DFT results

Calculations on δ-Pd₂Al₃ [P3̄m1] with r2SCAN meta-GGA yield a V/N of 16 A^3/atom.
Calculations on HfPtAl [P6₃/mmc] with DFT-LDA yield an average DOS within approximately ±0.2 eV of the Fermi level of 0.769 states/eV per atom.